* NbMo (B2) at Mo richness 0.5: our DFT code (PBE, five facets) averaged surface energy 2.46 J/m2, work-function variation 387 meV, average surface stress σs 1.67 N/m
* OsAl (B2) at aluminum richness 0.8: our DFT code (PBE, five facets) averaged surface energy 1.78 J/m2, percentage of {100} facets 62.6 %, work-function variation 618 meV, average surface stress σs -0.676 N/m
* RuAl (B2) at Al richness 0.8: PBE averaged surface energy 1.44 J/m2, work-function variation 96 meV, average surface stress σs -1.87 N/m
* ZrC (B1) at carbon richness 0.26: PBE averaged surface energy 1.71 J/m2, average surface stress σs 2.06 N/m
* TiOs (B2) at osmium richness 0.75: VASP (PBEsol) averaged surface energy 3.03 J/m2, work-function variation 456 meV, average surface stress σs 2.85 N/m
* Ir3Ta (L12) at Ta richness 0.5: our DFT code (PBE, five facets) averaged surface energy 2.87 J/m2, surface share of the most exposed facets 57.3 %, work-function variation 409 meV
* Ir3Ta (L12) at Ta richness 0.5: our DFT code (PBE, five facets) averaged surface energy 2.87 J/m2, work-function variation 409 meV, average surface stress σs 2.44 N/m
* TiRu (B2) at ruthenium richness 1: PBE averaged surface energy 2.63 J/m2, work-function variation 311 meV, average surface stress σs 2.05 N/m
* TiRe (B2) at rhenium richness 0.26: PBE averaged surface energy 1.67 J/m2, average surface stress σs 0.0619 N/m
* TaW (B2) at W richness 0.4: VASP (PBEsol) averaged surface energy 2.82 J/m2, work-function variation 323 meV, average surface stress σs 1.93 N/m
* TiN (B1) at nitrogen richness 0.8: VASP (PBEsol) averaged surface energy 1.51 J/m2, percentage of {100} facets 100 %, work-function variation 0 meV, average surface stress σs 4.50 N/m